Crystal	Space group	System	Method	Remark	Result
Hf(NH2)Cp2 adsorbed on Hf/N-terminated HfN(100)	-	-	rev-vdW-DF2	-	shortest adsorbate-to-substrate Hf–N bond distance 2.20 Å; shortest Hf(adsorbate)–Hf(surface) bond length 3.00 Å; shortest adsorbate-to-substrate C–Hf bond distance 2.39 Å; shortest adsorbate-to-substrate N–Hf bond distance 2.24 Å; maximum Hf-C bond length within the adsorbate 2.51 Å; longest intra-adsorbate C-C bond length 1.50 Å
BP	F-43m	In on B's site at the B core of the 30° Shockley partial, Burgers vector 1/6⟨112⟩, line along ⟨110⟩, glide plane (111), core structure: glide set, with its core atoms paired along the line, one defect per 12.8 Å of line	HSE06 on r2SCAN geometries	the same calculation in r2SCAN missed its lab check in Si	E_b to the dislocation (E_b > 0 attractive), E_F − E_VBM = 0.16 eV 1.48 eV; E_b to the dislocation (E_b > 0 attractive), E_F − E_VBM = 1.69 eV 1.27 eV
a single Fe adatom at an A step (with a square microfacet) of Rh(111)	-	-	DFT-PBEsol	the same calculation in r2SCAN+rVV10 missed its lab check on barriers	upper-terrace diffusion barrier (hopping) 0.215 eV; diffusion barrier for hopping along the lower step edge 0.639 eV; step-descent barrier by hopping, from the upper step edge 0.599 eV; excess energy of the hop-down transition state over the terrace-hop transition state 0.550 eV; step-descent barrier by exchange, from the upper step edge 0.488 eV; saddle-point energy for step descent by exchange relative to the terrace-diffusion saddle point 0.439 eV
Ge(100)-(2×1), with one OH and one H on each dimer, and every OH on the same side of the row	-	etch step (*Ge)2(*GeH)Ge(OH) + H2O(g) + H2O(g) → (*Ge)2Ge(OH)2 + *GeH2 + H2O(g) (H2O breaking the Ge-Ge dimer bond, with a second H2O as the proton's relay), at the Ge that starts bonded to O at 1.80, Ge at 2.44, Ge at 2.45 and Ge at 2.51 Å, whose 2.51 Å bond breaks, 1.28 nm² cell	HSE06-D3(BJ)//r2SCAN+rVV10	r2SCAN+rVV10 missed its lab check on barriers; a higher saddle may lie on the way; the saddle covers only part of the step	reaction barrier measured from the adsorbed initial state 1.51 eV; relative TS energy (separated reactants = 0) 0.18 eV; reverse activation energy relative to the adsorbed products 0.75 eV
zircon-type HfSiO4	-	Si_Hf-F_O complex, charge +2, spin 1/2, about C1 symmetry, nucleus: O with 1 Si at 1.67 Å and 1 Hf at 2.15 Å, with the most spin	DD-PBE0 on HSE06 geometries	-	a_iso(¹⁷O) -49.3 MHz; axial component of the ¹⁷O hyperfine tensor, (A∥ − A_iso)/2 -118 MHz; nuclear quadrupole coupling constant of ¹⁷O -13.0 MHz; spin density integrated over the atom's Voronoi cell 0.761 electrons
F at the Σ3 (112)[1-10] symmetric tilt grain boundary (coherent twin) in bcc W	-	substitutional (W replaced), solute loading 2.71 atoms per nm²	r2SCAN + Landauer transport	this method missed its lab check on pure metals' clean boundaries; may not be converged	excess specific resistance relative to the clean boundary 0.479 fΩ m²; AR 1.47 fΩ m²; R̄ 55.2 %; Landauer G/A 0.3749 ×10¹⁵ S/m²
hexagonal Ru	P6_3/mmc, #194	cleavage fracture on a (0001) plane decorated with Zr_Ru substitutional defects, Zr coverage 3.95 atoms nm⁻² or 1 per 4 primitive 1×1 cells, no net cell charge, cleavage through a 2.13 Å interlayer gap, Zr on the relaxed free surface after separation	DFT-r2SCAN	-	vacuum work function (of the face with Zr) 4.4 eV
surface step Pt(COD)* + O* → Pt* + cyclo[CH(O)CH2CH2CHCHCH2CH2CH]* on Pt(111)	-	cod: 1,5-cyclooctadiene	rev-vdW-DF2	this method puts whole depositions too far uphill	reaction energy E_rxn, non-interacting separate adsorbates 1.38 eV
the Si adatom on Si-terminated C49 ZrSi2(110)	-	top atoms shifted to the lowest form found in the cut's own cell	DFT-PBEsol	not checked against measurements; its lowest form is Si vacancy plus 2 × Si adatom; may not be converged with the cell's size; this form of the face wouldn't be stable in equilibrium	effective formation energy for the stoichiometric composition of the bulk at 300 °C, relative to that bulk -0.19 eV
magnesium oxide MgO	-	point defect Cr_Mg, charge 0, spin 2, about D4h symmetry, nucleus: Cr with 6 O at 2.07 to 2.20 Å, part of the defect and with the most spin	PBEsol on HSE06 geometries	-	spin density integrated over the atom's Voronoi cell 3.566 electrons
β-Si3N4	-	Ti_Si-Mg_Si complex, in the q = -2 charge state	DFT-r2SCAN	such values missed their lab check	Si 2p BE shift vs. defect-free bulk in the initial-state approximation (single atom 3.9 Å from the defect centre, higher-valued of 2 environments at this distance) -0.94 eV; Si 2p E_B(defective) − E_B(pristine) in the initial-state picture for an atom 4.1 Å from the defect centre -0.78 eV; N 1s E_B(defective) − E_B(pristine) in the initial-state picture for an atom 4.4 Å from the defect centre -0.42 eV
hydroxylated α-cristobalite SiO2(101) (single silanols, 4.9 OH/nm²)	-	reaction O-H* + SiH3(NsBu2) → O-SiH2(NsBu2)* + H2 (first ligand exchange; NsBu2 = di-sec-butylamido), lateral cell size 1.63 nm²	RPBE//r2SCAN+rVV10	r2SCAN+rVV10 missed its lab check on barriers	ΔE‡ relative to the adsorbed reactants 1.58 eV; relative energy of the TS (separated reactants = 0) 1.84 eV; reverse activation energy relative to the adsorbed products 2.25 eV; overall E_a (max. rise from any state to a later state, incl. desorption) 1.84 eV
ordered Hf0.5Zr0.5O2	Pc, #7	Vac_O-Sc_Hf complex, polar orthorhombic polymorph, (001) planes occupied alternately by hafnium and zirconium, defect of net charge -1 at the oxygen position 2.13 to 2.25 Å from 2 Hf and 2.13 to 2.26 Å from 2 Zr	DFT-r2SCAN	such values missed their lab check	initial-state O 1s ΔBE referenced to the defect-free host (1 atom, distance to defect center 3.2 Å, algebraic minimum over 2 nonequivalent sites at that distance) -0.27 eV; O 1s BE shift vs. defect-free bulk in the initial-state approximation (single atom 3.2 Å from the defect centre, higher-valued of 2 environments at this distance) 0.04 eV; O 1s E_B(defective) − E_B(pristine) in the initial-state picture for an atom 3.5 Å from the defect centre -0.13 eV; O 1s E_B(defective) − E_B(pristine) in the initial-state picture for an atom 3.6 Å from the defect centre -0.05 eV; O 1s E_B(defective) − E_B(pristine) in the initial-state picture for an atom 4.2 Å from the defect centre -0.17 eV
Ge–O bond cleavage in the germanium silicate cluster model GeF3–OSi(OH)3 by HF with H3O⁺ in aqueous solution	-	1 M pre-complexed etchant, +3 explicit H2O, associative route, alternative to the lowest route found	LC-ωPBE-D3(BJ)/SMD//B3LYP-D4	this method missed its lab check; rough, as a constrained structure stands in for a saddle	ΔG‡ at 25 °C (maximum rise in G from the reactants or any prior minimum) 37.7 kJ/mol
clean (111) surface of bixbyite Y2O3	-	reaction Y* + CH3SH(g) → Y(SCH3)* + H* (on O) at a top Y atom (originally bonded to 5 O), A = 1.94 nm² per surface cell	RPBE//r2SCAN+rVV10	not checked against measurements; a state may be metastable	reaction energy of the ligand's uptake -1.23 eV
aluminum nitride AlN	-	Si_Al-Ge_Al complex, charge -1, spin 1/2, about Cs symmetry, nucleus: N with 3 Al at 1.83 to 1.87 Å and 1 Ge at 2.03 Å, 2.03 Å from the atom with the most spin, mean of 2 alike	DD-PBE0 on HSE06 geometries	this charge is never the stable one	¹⁴N Fermi contact hyperfine constant 5.60 MHz; dipolar hyperfine coupling T of ¹⁴N (A∥ = A_iso + 2T) 2.07 MHz; C_Q(¹⁴N) 0.96 MHz; spin density integrated over the atom's Voronoi cell 0.043 electrons
adsorbate-free α-Al2O3(0001)	-	ordered monolayer of the phosphonic acid C11H26NO3P (R-PO(OH)2 → RPO3H* + H*, R = 11-aminoundecyl, H* on a surface anion), coverage 3.41 molecules nm⁻², 2 per surface cell	rev-vdW-DF2	this kind of calculation missed its lab check; protons moved, so the layer isn't quite the equation's product; includes a rearrangement of the surface	monolayer height, measured from the uncoated surface's highest atom to the molecules' highest atom with H omitted 12.7 Å
oxygen vacancy near the GeO2/Ge(001) interface	-	5.1 Å into the amorphous GeO2 from interface 2, total charge 0, reaction: Ge-Ge + HF → Ge-F + H-Ge	DFT-r2SCAN	one path at one site in one model; may include a change elsewhere in the stack; not checked against measurements	barrier for the forward reaction 1.22 eV; E_a,rev 2.05 eV; energy of reaction (final minus initial state) -0.83 eV
Ruddlesden-Popper Sr5Ti4O13 with 1 La and 1 Na substituting for Sr per 2 formula units	-	lowest-energy arrangement found, stress-free, space group P1, axes of the ideal Ruddlesden-Popper cell with a ≤ b	r2SCAN+rVV10	not checked against measurements	cell length a 3.874 Å; unit cell parameter b 3.874 Å; unit-cell edge length c 36.092 Å; V_f.u. 270.80 Å3; mean interoctahedral B–X–B bond angle 170.9 degrees
Ni(CO)4* ⟶ Ni(CO)3* + CO* on Al/Ni-terminated NiAl(110) with an H areal density of 10.7 atoms per nm²	-	lateral cell area: 0.94 nm²	RPBE//rev-vdW-DF2	the saddle has no imaginary mode on a rigid slab; the layer rearranges into a higher form than its reference, and a lower one may exist; any barrier to entering the layer is left out	saddle-point energy with respect to the gaseous reactant 1.13 eV
the gas-phase reaction Hf(CH3)2Cp2 + Si(OH)3(Si(OH)3) → Hf(Si(OH)3)(CH3)2Cp + Si(OH)3(cyclo[CHCHCHCHCH])	-	second reactant: a molecular model of an oxygen vacancy, which is an Si-Si bond; surface modeled: silica	PBE0-D3(BJ)//ωB97X-D3(BJ)	not checked against measurements; the saddle lies below the separated products; another of the model's groups binds in the highest saddle, which may lie too low; part of the path wasn't followed, so the barrier may be higher; a far lower saddle may exist	singlet TS enthalpy relative to isolated reactants (T = 298 K) 119.9 kJ/mol
tetragonal rutile SnO2	-	Nb_Sn-In_Sn complex, charge +1, spin 1/2, about Cs symmetry, nucleus: Nb with 6 O at 1.90 to 2.05 Å, part of the defect, 5.02 Å from the atom with the most spin	PBEsol on HSE06 geometries	-	spin density integrated over the atom's Voronoi cell -0.001 electrons
In at the coincidence-site interface formed by Cu(111) and wurtzite-type AlN(0001) with Al termination	-	substitutional on Cu (3.2 Å from the interface plane, one solute per 0.72 nm²), 13:9 commensurate cells, misorientation 13.9°, AlN strains -2.2% and -2.2%	DFT-r2SCAN	not checked against measurements; an idealized interface, with no sites tried inside the AlN	E_seg relative to a substitutional site in bulk Cu (negative if bound) -0.12 eV
initially bare Al(111), then modified (added O: 4.8 per nm²)	-	recoil ejection of Al from the surface, kick along the outward normal to the Al atom, which has 8 Al-Al and 2 Al-O bonds to the surface and lies 0.70 Å below the highest atom, 0.83 nm² cell at 0 K, one trajectory after a recoil of 6.754 eV	r2SCAN molecular dynamics	-	atomic-sphere magnetic moment of the Al at t = 7.85 fs 0.00 μB; atomic-sphere magnetic moment of the Al at t = 15.95 fs 0.00 μB; atomic-sphere magnetic moment of the Al at t = 22.92 fs 0.00 μB; atomic-sphere magnetic moment of the Al at t = 31.96 fs 0.00 μB; atomic-sphere magnetic moment of the Al at t = 42.26 fs 0.00 μB; atomic-sphere magnetic moment of the Al at t = 52.21 fs 0.00 μB
Si	-	Zn_Si-Te_Si complex, charge +1, spin 1/2, about Cs symmetry, nucleus: Si with 1 Zn at 2.32 Å and 3 Si at 2.34 Å, 4.04 Å from the atom with the most spin	PBEsol on HSE06 geometries	probably depends on the cell's size	spin density integrated over the atom's Voronoi cell 0.009 electrons
interstitial N2 in a-InGaZnO with In:Ga:Zn = 1:2:1	-	mean over sites next to voids	DD-PBE0	a learned potential made the glass; not checked against measurements; a lower hop is often missed; one hop doesn't show how mobile it is	minimum energy barrier for one N2 hop to another site at charge 0 2.14 eV
aqueous reaction of water with the ScN model cluster ScF2(H2O)-NHSc(OH)2(H2O) that breaks the Sc–N bond	-	hydrolyzed in pure water, 3 more waters included explicitly	ωB97M-V/SMD//B3LYP-D4	this method missed its lab check; the metal has fewer neighbors than in many solids, so may react far more easily than its film; the metal may hold too few waters; ωB97M-V's barriers on metals are below measured ones; forms with a further bridge, which can be much lower, were left out	ΔG‡ at 25 °C (maximum rise in G from the reactants or any prior minimum) 45.1 kJ/mol; per-bond log10 TST rate (rate in s⁻¹) in water alone at T = 25 °C 4.9
elementary step HCOOH* → HCO* + OH* over Ir(111) in the presence of 2.9 preadsorbed PF3 species per nm²	-	lateral cell area: 1.03 nm²	harmonic transition-state theory on rev-vdW-DF2	this method missed its lab check on clean surfaces' barriers; any barrier to entering the layer is left out	log10 of the probability of reaction per impinging gas molecule at 300 °C, provided the layer does not block it -2.3
elementary step MoI4* → MoI3* + I* on the Si termination of tetragonal MoSi2(112) at 19.4 nm⁻² Mo precoverage	-	lateral cell area: 1.24 nm²	rev-vdW-DF2	this method missed its lab check on clean surfaces' barriers; the barrier may be too high, as the path starts above the reactants' lowest state; the surface itself rearranges; the layer rearranges into a lower form than its reference; only an estimate, as no saddle converged; further bonds break past the saddle	saddle-point energy with respect to the gaseous reactant -8.14 eV
CaF2	Fm-3m	La on Ca's site next to a vacancy of Ca, in its lowest form at each charge	DFT-HSE06	not checked against measurements	relaxation volume in charge state 0 16.1 Å3
third transition state of the Si-O cleavage reaction in the aqueous etching of SiO2 by H3PO4 (modeled with the Si(OH)F2-OSiH3 cluster)	-	2 further explicit waters, etchant at 1 mol/L, associative path; at this point: Si-O breaks	ωB97M-V/SMD//B3LYP-D4	-	bond order (Wiberg) of the Si–O linkage to the departing fragment 0.28; central Si atomic charge (IAO) 2.01 e; intrinsic atomic orbital (IAO) charge of the departing oxygen -0.86 e
cubic Co	Fm-3m, #225	fully relaxed (111)[11-2] shear deformation	RPBE	not checked against measurements; in PBEsol an instability sets in before the peak	engineering shear strain at peak shear stress 14 %